Computed values

[DFT-PBEsol] W3GeSi5 (Cm, monoclinic), biaxially strained by -1% in the (010) plane: V/N = 13.4 A^3/atom
[PET-OMat-S (machine-learned potential)] RuNi3Si8 (C2/m): V/N = 13.8 A^3/atom